triclinic AlGaSSeTe in No. 1; DFT-HSE06; computed Eg: 3.07 eV
trigonal Na2O2Sr in No. 164; DFT-PBEsol; B0: 66 GPa
Cs4Ag2PBi in Amm2; MACE-MPA-0 (machine-learned potential); lowest Γ-point phonon frequency excluding acoustic modes (imaginary reported as negative): 18.23 cm-1
triclinic C8H7ClO2Ru in No. 2; rVV10 (remark: doubtful); average electron effective mass: 2.86 m_0
monoclinic Ge2NiTa2 in No. 12; SevenNet-l3i5 (machine-learned potential) (remark: without LO-TO splitting); highest optical phonon frequency at Γ: 309 cm-1
hexagonal As2Sb2TaZr3 in No. 187; DFT-r2SCAN; formation enthalpy: -0.87 eV per atom
trigonal Mo2Se4Te2W in No. 156, +3.6% uniaxial strain along [11-20]; rev-vdW-DF2; computed minimum vertical band gap: 0.570 eV
hexagonal AsPdYb in No. 189, at 6 GPa; DFT-r2SCAN; calculated density: 10.99 g/cm³